Calculated properties

Q: What does PET-OMat-S (machine-learned potential) give for RhLaAs (I4₁md) (biaxial ε∥ = -0.75%, (001) plane)?
A: The lowest Γ-point phonon frequency excluding acoustic modes (imaginary reported as negative) is 52.52 1/cm.